Computed values

Fe3In (P63/mmc) was studied in r²SCAN, where its formation energy from the elements equals 0.1 eV/atom.
trigonal HfNbSnS₆ (P312, trigonal) was studied in PBEsol+DMFT, where its long-time d-shell moment in the paramagnet (maximum over sites) equals 0.143 Bohr magnetons, its highest instantaneous on-site magnetic moment of the d electrons equals 1.654 Bohr magnetons and its quasi-particle mass in units of the bare band mass equals 1.090.
The W_Mo⁰ defect (next to 4 S and 2 Te) in monoclinic W₂Mo₂S₅Te₃ (Pm, monoclinic) (24-atom simulation cell, with respect to the elemental phases) was studied in r²SCAN+rVV10, where its ΔEf equals 0.4 eV.
Within GGA-PBEsol, a neutral Sn vacancy (site 2 of 3) in La2Ag3CuSn4 (P-4m2) (30-atom cell) is found to have a mean outward NN displacement Δr around the defect of -0.842 Å and a maximum host-atom displacement of 0.861 Å.
trigonal Mg₃Ag₂Ga₄Al₂ (101̄0) (P3̄m1, trigonal) (7.6 Å thin film) was studied in vdW-DF-cx, where its work function equals 4.1 eV.
The Pd_Ir defect in rhombohedral Sc₄Ir₂In (R3̄m, rhombohedral) (substitution level 1/8) was studied in PET-MAD-S 1.6 (machine-learned potential), where its substitution energy equals 0.3 eV.
orthorhombic ScInN₂ (Pmma, orthorhombic) was studied in MACE-MPA-0 (machine-learned potential), where its frequency of the lowest Γ-point optical mode (negative values denote imaginary frequencies) equals 94.07 cm^-1.
tetragonal In₂AlPSb₂ (100) (I4̄m2, tetragonal) (6.6 Å thin film) was studied in r²SCAN+D4, where its specific surface energy equals 0.7 J/m^2.
rock-salt CeSb (110) (11.1 Å thin film) was studied in HISS, where its electronic density of states near the Fermi level (within about 0.2 eV) equals 0.200 states/eV per atom, its DOS spin polarization near EF equals 15.06 % and its largest on-site spin moment equals 1.009 Bohr magnetons.
Sr3CaAu6Ag2 (F222) was studied in PET-OMat-S (machine-learned potential), where its maximum phonon frequency at Γ (simulation cell) equals 156.4 cm^-1.
Within r²SCAN, monoclinic Co₂PdAu₅Ni₆ (C2, monoclinic) (remark: doubtful: it includes the strain energy of another functional's geometry) is found to have a ΔH_mix relative to CoPd₃Ni₃ (Imm2) and CoAu₃Ni₃ (Imm2) of -5.187 meV/atom.
trigonal Ga₂BP₃ (P3m1, trigonal) was studied in HISS, where its calculated E_gap equals 1.9 eV.
The P_Ni defect in trirutile-type NiTa₂O₆ (substitution level 1/4) was studied in r²SCAN+rVV10, where its calculated largest energy gap near the Fermi level equals 1.195 eV and its calculated HOMO-LUMO energy gap ΔEHL equals 0.000 eV.
trigonal Hf₂CoCuGe₂ (112̄0) (P3m1, trigonal) (6.1 Å thin film) was studied in r²SCAN, where its total magnetic moment per atom equals 0.1 μ_B/atom.
The (010) surface of CdZnO2 (Cmc21) (19.0 Å film) was studied in GGA-PBEsol, where its electronic density of states near the Fermi level (within about 0.2 eV) equals 0.037 states/eV per atom.
Within r²SCAN, the v_Cs⁰ defect (8-fold site) in orthorhombic Cs₃AgF₄ (Immm, orthorhombic) (cell size N_atoms = 32) is found to have a mean outward NN displacement Δr around the defect of 0.194 Å and a maximum host-atom displacement of 0.246 Å.
triclinic Sc₂Te₃ (P1̄, triclinic) was studied in HSE, where its calculated largest energy gap near the Fermi level equals 0.857 eV and its calculated HOMO-LUMO energy gap ΔEHL equals 0.857 eV.
C15 NbCo2 (Fd-3m) was studied in HSE, where its electronic density of states near the Fermi level (within about 0.4 eV) equals 0.871 states/eV per atom.
The Mn_Ti defect in cubic TiF₃ (Pm3̄m, cubic) (substitution level 1/8) was studied in r²SCAN, where its substitution energy equals 1.6 eV.
Within PBEsol+DMFT, the Cu_Cd defect (site 3 of 4) in monoclinic MgCd₄Zn₃S₈ (Cm, monoclinic) (25% Cu doping) is found to have a long-time d-shell moment in the paramagnet (maximum over sites) of 0.010 Bohr magnetons and a highest instantaneous on-site magnetic moment of the d electrons of 0.244 Bohr magnetons.
Within r²SCAN, Ga substituting for Cd in wurtzite CdSe (P63mc) (1 in 18) (remark: doubtful: the k-mesh, or the interpolation on it, may be too coarse) is found to have a mean dopant–neighbour distance over the 4 closest atoms of 2.534 Å.
Within r²SCAN+SOC, a neutral Pd vacancy in BaPdGeSi2 (I4mm) (45-atom cell) is found to have an electronic density of states near the Fermi level (within about 0.4 eV) of 0.352 states/eV per atom.
Within optB86b-vdW, tetragonal Mn₂AlZn (P4/mmm, tetragonal) is found to have a total magnetic moment per atom of 1.3 μ_B/atom.
Within GGA-PBEsol, a (010) thin film of Pd₆Cu₅Ge (film thickness ~13 Å, plane indexed on the ordered lattice, Pt replacing the outermost Cu atoms) is found to have a mean nearest-neighbour (NN) spacing of 2.546 Å, a thickness between the outermost atoms of 11.09 Å and a shortest interatomic distance between a substituted site and the remainder of the film of 2.580 Å.
Within HSEsol, tetragonal BaPt₂As₂ (100) (I4/mmm, tetragonal) (8.9 Å thin film) (remark: doubtful) is found to have a work function of 4.0 eV.
Within r²SCAN, the v_Al⁰ defect (site 1 of 3) in rhombohedral SrY₂Al₉ (R3̄m, rhombohedral) (48-atom simulation cell, with respect to the elemental phases) is found to have a ΔEf of 1.5 eV.
Ga substituting for Si (next to 3 Co, 3 Mo, 1 Ru and 3 Si) in Mo3RuCo2Si3 (P3m1) (1 in 12) was studied in mBEEF, where its electronic density of states near the Fermi level (within about 0.4 eV) equals 0.545 states/eV per atom.
Within rSCAN, the Ge_B defect in trigonal AlBN₂ (P3m1, trigonal) (substitution level 1/9) is found to have a net spin magnetisation per cell of 1 Bohr magnetons and a largest on-site spin moment of 0.194 Bohr magnetons.
orthorhombic LuSn₂ (001) (Cmcm, orthorhombic) (6.4 Å thin film) was studied in r²SCAN, where its electronic density of states near the Fermi level (within about 0.2 eV) equals 0.715 states/eV per atom.
Within r²SCAN, the v_Zr⁰ defect in tetragonal LaZrGe (P4/nmm, tetragonal) (cell size N_atoms = 24) is found to have an electronic density of states near the Fermi level (within about 0.4 eV) of 1.083 states/eV per atom.
The Pt_Zn⁰ defect (site 2 of 2) in tetragonal NbPt₁₂Zn₃ (P4/mmm, tetragonal) (32-atom simulation cell, with respect to the elemental phases) was studied in r²SCAN, where its ΔEf equals 1.6 eV.
trigonal Cd₄Hg₂Se₅Te (P3m1, trigonal) was studied in HSE, where its calculated largest energy gap near the Fermi level equals 0.346 eV and its calculated HOMO-LUMO energy gap ΔEHL equals 0.346 eV.